First-principles data

## monoclinic (P21/c) HfO2 with Nb on 6.25% of the cation sites and N on 3.12% of the anion sites, stress-free, one quasi-random Hf30Nb2O62N2 cell
LDA results
mean static permittivity (at fixed strain): 18.4
lowest principal static permittivity (at fixed strain): 14.7
middle principal static permittivity (at fixed strain): 19.5
highest principal static permittivity (at fixed strain): 21.0

## t-phase ZrO<sub>2</sub> (P42/nmc) with 3.12% Ca (cation-site basis) and 1.56% compensating O vacancies (O-site basis), clamped to the polar phase's (111) plane at +1% biaxial strain, in its own lowest orientation, one quasi-random Zr31CaO63 cell
GGA-PBEsol results
remark: the same calculation in r2SCAN+rVV10 missed its lab check
mean static permittivity (at fixed strain): 56.2
static permittivity normal to the film (at fixed strain, with its fourfold axis at about 55° to the film's normal): 38.2
lowest principal static permittivity (at fixed strain): 21.0
middle principal static permittivity (at fixed strain): 50.9
highest principal static permittivity (at fixed strain): 96.7

## P21/c ZrO<sub>2</sub> with 9.38% of the cations replaced by Ge, stress-free, one quasi-random Zr29Ge3O64 cell
LDA results
mean static permittivity (at fixed strain): 19.2
lowest principal static permittivity (at fixed strain): 16.4
middle principal static permittivity (at fixed strain): 19.7
highest principal static permittivity (at fixed strain): 21.7

## rutile TiO2 with 1 V for Ti and 1 N for O in 8 formula units, lowest arrangement found, stress-free, space group Cm, the ideal rutile cell's axes a ≤ b, single domain at 0 K and fixed strain
LDA results
remark: the same calculation in r2SCAN+rVV10 missed its lab check; the cell is polar, so this may be a frozen ferroelectric's response; undoped rutile TiO2 comes out much too soft
mean static permittivity: 135
static permittivity along a: 108
static permittivity along b: 108
static permittivity along c: 190